Computed values

[optB86b-vdW] TiTaNbAl5 (space group P4/mmm): E_form = -0.3 eV per atom
[r2SCAN] Hf2CP (space group R-3m) (remark: doubtful: it includes the strain energy of another functional's geometry): E_form = -1.2 eV per atom
[PBEsol] D022 NbPd3: E_form = -0.5 eV per atom
[PBEsol+D3(BJ)] MgGeO3 (space group R-3c): E_form = -2.1 eV per atom [experiment: MgGeO3 (phase not stated): formation enthalpy = -1208.3 kJ/mol (298 K)]
[vdW-DF-cx] HfPtSi (space group F-43m): E_form = -1.0 eV per atom
[PET-OMat-S (machine-learned potential)] trigonal ZrWSi (space group #156): E_form = 0.0 eV per atom
[r2SCAN] tetragonal HfNbC2 (space group #123), superlattice period 1 + 1: E_form = -0.9 eV per atom
[PBEsol] hexagonal Ni3Cu3Sn2 (space group #187): E_form = -0.1 eV per atom